Mg2PBr in R3m, (11-20) surface, 12.7 Å film / HSE06@PBE / ionization potential: 5.6 eV
SnZnS2, freestanding sheet / PBE+D3(BJ) (remark: doubtful) / ionization potential: 5.9 eV